Calculated properties

Within ωB97X-D3(BJ), the reactant complex of the gas-phase oxidative addition Ru(CH3)Cp(CO) + Cl2 → Ru(CH3)CpCl2(CO) (calculated as a singlet) is found to have a length of the chlorine–chlorine bond that breaks during the reaction of 2.08 Å, a Mayer bond order of the chlorine–chlorine bond that breaks during the reaction of 0.86, an internuclear distance R(Ru–Cl) for the shorter bond formed on going from reactants to products of 2.26 Å, a Mayer bond order (MBO) of the shorter Ru–Cl bond made in the reaction of 0.73, a r(Ru–Cl) for the longer of the bonds formed in the reaction of 3.67 Å and a Ru-Cl Mayer index, longer of the reaction's new bonds of 0.15.